First-principles data

ωB97M-V//r²SCAN+rVV10 run on amorphous SiO₂ with an OH coverage of 4.1 nm⁻², etch step (*O)2Si(OH)2 + HCl(g) → (*O)SiCl(OH)2 + *OH (HCl breaking the Si-O back bond), at a site where one Si atom starts bonded to O at 1.60, O at 1.63, O at 1.64, O at 1.64 Å, 1.45 nm² cell (remark: r2SCAN+rVV10 missed its lab check on barriers; one patch of a glass that a learned potential made; one site of one small amorphous model; the surface is metastable, as it has a lower form) finished: Ea from the adsorbed state = 1.45 eV, transition-state energy vs. reactants at infinite separation = 1.13 eV, activation barrier in the reverse direction = 1.08 eV, overall barrier (largest rise from any state to a later one) = 1.45 eV
r²SCAN ΔSCF on r²SCAN+rVV10 geometries run on amorphous InGaZnO₄ with 6.9 OH groups/nm², surface In atom (bonded to 5 O; 1.4 Å below the surface's top heavy atom) (remark: its lab check passed, but had no case like this; one small patch, and a learned potential made the glass; the surface is metastable, as it has a lower form) finished: In 3d5/2 core-level shift with respect to the substrate line = 0.70 eV, initial-state component of the In 3d5/2 binding energy shift with respect to the substrate line = 0.38 eV, final-state component of the In 3d5/2 CLS (referenced to the substrate line) = 0.32 eV
r²SCAN+rVV10//rev-vdW-DF2 run on the reaction CH3C(C)CHC(CH3)CH2O* + O* → CH3C(C)CHC(CH3)CHO* + OH* on Ru(0001) (remark: the same calculation in rev-vdW-DF2 missed its lab check) finished: ΔE‡ from the separately adsorbed reactants = 1.88 eV
harmonic transition-state theory on RPBE//rev-vdW-DF2 run on scission of surface-bound MoO(OH)I₂ into surface-bound MoOI₂ and OH on Mo(111) (remark: the barrier may be far too high, as the path may not begin at the reactant's lowest pose; only an estimate, as no saddle converged) finished: log₁₀ of the forward rate constant kf (s⁻¹) at 200 °C = 3.2, log₁₀ of the forward rate constant kf (s⁻¹) at 300 °C = 4.9, log₁₀ of the forward rate constant kf (s⁻¹) at 400 °C = 6.1
rev-vdW-DF2//r²SCAN+rVV10 run on amorphous HfO2 with 6.7 OH per nm², reaction [CH3O3S]* + HfCp(NMe2)3 → NMe2* + [CH3O3S]Hf(C5H5)(NMe2)2* (HfCp(NMe2)3 = (cyclopentadienyl)tris(dimethylamido)hafnium) at a full inhibitor layer of methanesulfonic acid (bound by MeSO3H + OH* → CH3SO3* + H2O; 4.2 per nm²), 1.19 nm² cell (remark: not checked against measurements; from a constrained structure, not a true saddle; one patch of a glass that a learned potential made) finished: ETS − E(separated reactants) = 1.34 eV, activation barrier relative to the adsorbed state = 2.02 eV
ωB97M-V//ωB97X-D3(BJ) run on gas-phase dissociation Ir(EtCp)2⁻ → Ir(EtCp)⁻ + EtCp (remark: not checked against measurements) finished: reaction energy for dissociation at 0 K = 4.03 eV
HSE06 (partly with r²SCAN force constants) + T-matrix and Boltzmann transport run on 4H-carborundum, substitutional Pt on the C site (Pt_C), 4H polytype, quasi-cubic (k) C site, neutral, averaged over directions (remark: the same calculation in r2SCAN missed its lab check; rough, as it's largely extrapolated to long waves; from a small supercell, whose images affect the defect strongly) finished: κL at room temperature with 1 × 10²¹ defects/cm³ = 30.9 W/mK
r²SCAN+rVV10 run on TiN(100) (clean surface), reaction triazole → C2H3N3* (with its ring open; triazole = 1,2,4-triazole), 1.16 nm² cell finished: N-N distance at the transition state, for a bond that the reaction breaks = 1.80 Å, lower bound on the imaginary frequency of the transition state = 806 cm⁻¹
r²SCAN+rVV10 run on clean Si(111)-2×2 with adatoms, band of the antisymmetric deformation of BH3 bonded to Si (2 modes per cell) at the reacting site after the step B2H6(g) → BH3* + BH3(g) (at an adatom and the nearest rest atom (bare Si and bare Si)), 1.5 nm² cell (remark: the product may have lower forms) finished: intensity-weighted band centre (harmonic) = 1099 cm⁻¹, harmonic vibrational frequency upon H-to-D isotopic substitution = 798 cm⁻¹
PBE0-D3(BJ)//ωB97X-D3(BJ) run on dissociative electron ionisation of an isolated SnCl₂(OH)₂ molecule giving neutral SnCl(OH)₂, Cl⁺ and 2 outgoing electrons (remark: not checked against measurements) finished: thermodynamic threshold (T = 0 K) = 16.56 eV